First-principles data

Q: What does r2SCAN meta-GGA give for AlIn2Sb3 [P3m1, #156]?
A: The minimum optical phonon frequency ω_min at the Γ point (imaginary modes negative) is 24.89 cm⁻¹.

Q: What does DFT (PBEsol) give for IrMoSi [F-43m, #216]?
A: The minimum optical phonon frequency ω_min at the Γ point (imaginary modes negative) is 247.2 cm⁻¹.

Task: estimate the PBE+D3(BJ) result for LuTlPI [R3m] (-3.6% biaxial strain in the (0001) plane, other dimensions held).
Answer: minimum optical phonon frequency ω_min at the Γ point (imaginary modes negative) 50.89 cm⁻¹

Q: What does DFT (PBE) give for Sr2GaTaO6 (strontium gallium tantalate) [I4/m, #87] (under biaxial strain of +1% in the (001) plane, other dimensions fixed)?
A: The minimum optical phonon frequency ω_min at the Γ point (imaginary modes negative) is -46.14 cm⁻¹, the average ε_∞ is 4.541, the orientationally averaged refractive index in the long-wavelength limit is 2.131 and the birefringence n_∥ − n_⊥ relative to the optic axis is 0.010.

Q: What does MACE-MPA-0 (machine-learned potential) give for Ba3In2O3Te3 [Imm2, #44]?
A: The minimum optical phonon frequency ω_min at the Γ point (imaginary modes negative) is -122.5 cm⁻¹.

Task: estimate the DFT (PBEsol) result for wurtzite cadmium sulphide [P63mc, #186].
Answer: minimum optical phonon frequency ω_min at the Γ point (imaginary modes negative) 44.08 cm⁻¹

Task: estimate the MACE-MPA-0+D3(BJ) (machine-learned potential) result for LuTaO4 [P-4m2].
Answer: minimum optical phonon frequency ω_min at the Γ point (imaginary modes negative) -91.90 cm⁻¹

Q: What does MACE-MPA-0 (machine-learned potential) give for O12Pb4RuTa2Ti [I4/mmm, #139]?
A: The minimum optical phonon frequency ω_min at the Γ point (imaginary modes negative) is -101.8 cm⁻¹.

Task: estimate the Stillinger-Weber (force field) result for Zn2SeTe [P3m1] (+3% shear strain between [11-20] and [1-100]).
Answer: minimum optical phonon frequency ω_min at the Γ point (imaginary modes negative) 75.52 cm⁻¹

Task: estimate the Stillinger-Weber (force field) result for a sheet of MoTeSe.
Answer: minimum optical phonon frequency ω_min at the Γ point (imaginary modes negative) 97.17 cm⁻¹

Q: What does PET-OMat-S+D3(BJ) (machine-learned potential) give for GeSi6Sn5 [P3m1, #156]?
A: The minimum optical phonon frequency ω_min at the Γ point (imaginary modes negative) is 28.93 cm⁻¹.

Q: What does DFT (PBE) give for SrAuBi [P63/mmc] (-0.5% biaxial strain in the (10-10) plane)?
A: The minimum optical phonon frequency ω_min at the Γ point (imaginary modes negative) is -28.47 cm⁻¹.

Q: What does DFT (PBEsol) give for cubic silver(I) oxide [Pn-3m, #224] ((110) in-plane biaxial strain of -0.8%)?
A: The minimum optical phonon frequency ω_min at the Γ point (imaginary modes negative) is 43.34 cm⁻¹.

Task: estimate the SevenNet-0 (machine-learned potential) result for HfIr2NbO8 [C2/m, #12].
Answer: minimum optical phonon frequency ω_min at the Γ point (imaginary modes negative) 60.67 cm⁻¹

Q: What does DFT (PBEsol) give for CuInPt [F-43m, #216]?
A: The minimum optical phonon frequency ω_min at the Γ point (imaginary modes negative) is 116.9 cm⁻¹.

Q: What does PET-MAD-S 1.6+D3(BJ) (machine-learned potential) give for ordered In0.75Ga0.25Se [Pm, #6]?
A: The minimum optical phonon frequency ω_min at the Γ point (imaginary modes negative) is 40.27 cm⁻¹.

Task: estimate the SevenNet-0 (machine-learned potential) result for CuTi [C2/m, #12].
Answer: minimum optical phonon frequency ω_min at the Γ point (imaginary modes negative) 25.56 cm⁻¹

Q: What does DFT (PBE) give for a 2D form of ordered Bi2S1.5Te1.5?
A: The minimum optical phonon frequency ω_min at the Γ point (imaginary modes negative) is 30.07 cm⁻¹.

Task: estimate the DFT (PBE) result for Cl6Cs2WZr [P-3m1, #164].
Answer: minimum optical phonon frequency ω_min at the Γ point (imaginary modes negative) -206.4 cm⁻¹

Q: What does PET-MAD-S 1.6 (machine-learned potential) give for AuLi2Sn [F-43m, #216]?
A: The minimum optical phonon frequency ω_min at the Γ point (imaginary modes negative) is 112.1 cm⁻¹.

Q: What does SevenNet-l3i5 (machine-learned potential) give for Co2Ni2RuSi10 [R-3m, #166]?
A: The minimum optical phonon frequency ω_min at the Γ point (imaginary modes negative) is 49.08 cm⁻¹.

Q: What does DFT-LDA give for C2SiTi [P3m1, #156] ((0001) in-plane biaxial strain of +1%)?
A: The minimum optical phonon frequency ω_min at the Γ point (imaginary modes negative) is 212.9 cm⁻¹.

Task: estimate the MACE-MPA-0+D3(BJ) (machine-learned potential) result for GeO4Ti [F-43m, #216] (at a pressure of 3 GPa).
Answer: minimum optical phonon frequency ω_min at the Γ point (imaginary modes negative) -127.8 cm⁻¹

Task: estimate the optB88-vdW result for α-zirconium.
Answer: minimum optical phonon frequency ω_min at the Γ point (imaginary modes negative) 61.93 cm⁻¹

Task: estimate the MACE-MPA-0 (machine-learned potential) result for CaCo2HfO6 [R32].
Answer: minimum optical phonon frequency ω_min at the Γ point (imaginary modes negative) -223.3 cm⁻¹

Q: What does SevenNet-0+D3(BJ) (machine-learned potential) give for NaVS3 [R3c]?
A: The minimum optical phonon frequency ω_min at the Γ point (imaginary modes negative) is 75.25 cm⁻¹.

Q: What does SevenNet-0 (machine-learned potential) give for C2ScTa [R-3m, #166]?
A: The minimum optical phonon frequency ω_min at the Γ point (imaginary modes negative) is 153.6 cm⁻¹.

Q: What does PET-OMat-S (machine-learned potential) give for TiMn5Sn2 [Amm2]?
A: The minimum optical phonon frequency ω_min at the Γ point (imaginary modes negative) is 75.13 cm⁻¹.

Q: What does MACE-MPA-0+D3(BJ) (machine-learned potential) give for BiSbTe2 [P3m1, #156] ((0001) in-plane biaxial strain of -2.4%)?
A: The minimum optical phonon frequency ω_min at the Γ point (imaginary modes negative) is 20.38 cm⁻¹.

Measurements on unstrained BaTiO3 (P4mm) find an electronic permittivity of 5.4, a refractive index of 2.365 (at 546 nm) and a size of the birefringence of 0.064 (single crystal, at 600 nm).
Q: What does DFT (PBEsol) give for tetragonal perovskite BTO ((001) in-plane biaxial strain of +1%)?
A: The minimum optical phonon frequency ω_min at the Γ point (imaginary modes negative) is -191.6 cm⁻¹, the average ε_∞ is 6.330, the orientationally averaged refractive index in the long-wavelength limit is 2.516 and the birefringence n_∥ − n_⊥ relative to the optic axis is -0.124.

Task: estimate the DFT (PBE) result for CdZnTe2 [P3m1].
Answer: minimum optical phonon frequency ω_min at the Γ point (imaginary modes negative) 34.18 cm⁻¹

Task: estimate the PET-MAD-S 1.6 (machine-learned potential) result for As2GaIn2N [P3m1, #156].
Answer: minimum optical phonon frequency ω_min at the Γ point (imaginary modes negative) 28.13 cm⁻¹